Simulation summary

DFT (PBEsol) predicts that an Al atom occupying a Ni lattice site in spinel Ni2GeO4 (1/8 substitution) has a net spin moment of the cell of 13.04 μB and a largest spin moment on one atom of 1.524 μB.
DFT (PBEsol) gives a neutral Ru-on-Li antisite (8-fold site) in Li4RuH6 (#167) (44 atoms/cell) a net spin moment of the cell of 1 μB and a largest spin moment on one atom of 0.357 μB.
r2SCAN meta-GGA gives a neutral As monovacancy in La6P3As2Bi (#2) (36 atoms/cell) (remark: doubtful: the moment doesn't fit the electron count, so bands are partly filled on this k-mesh) a net spin moment of the cell of 1.177 μB and a largest spin moment on one atom of 0.039 μB.
AM05 predicts that a Bi atom occupying a Ti lattice site in NiCr2TiO6 (#146) (1/4 substitution) has a net spin moment of the cell of 15 μB and a largest spin moment on one atom of 2.635 μB.